Computed values

Task: estimate the TASK result for S₃SeSr₄ in Cmmm.
Answer: directional harmonic mean hole mass ⟨1/m_h*⟩⁻¹ 0.623 m0

Q: What does EAM (force field) give for Al₃Ti in Pm3̄m (P = 12 GPa)?
A: The atomic volume is 15 Å³/atom.

Q: What does WC give for PRhTi in F4̄3m?
A: The CBM effective mass is 0.57 m0.

Q: What does PET-MAD-S 1.6 (machine-learned potential) give for As₅B₄In in Imm2?
A: The polycrystalline shear wave velocity is 3.855 km/s and the Debye temperature derived from elastic moduli is 503.3 K.

Task: estimate the PET-OMat-S (machine-learned potential) result for BCaCu₂Zn₂ in P4/mmm.
Answer: Hill-averaged shear modulus G_H 43.09 GPa, aggregate Young's modulus Y (VRH) 110.8 GPa, single-crystal elastic constant C11 191.5 GPa, single-crystal elastic constant C12 29.40 GPa, single-crystal elastic constant C13 48.02 GPa and single-crystal elastic constant C33 142.9 GPa

Task: estimate the SCAN result for MgSnNi2 in Fm-3m.
Answer: density of states within about 0.2 eV of the Fermi energy 0.492 states/eV per atom and average v_F 6.514 10⁵ m/s

Task: estimate the HSE06 hybrid DFT result for BaPtAs2 in Cmcm.
Answer: E_form -1.0 eV atom⁻¹

Task: estimate the EAM (force field) result for AlFeNiTi in F4̄3m ((001) biaxial strain, ε_∥ = +4.5%, ε_⊥ = 0).
Answer: strain energy E_s 32.07 meV atom⁻¹ and mean in-plane stress σ_∥ (positive = tensile) 7.204 GPa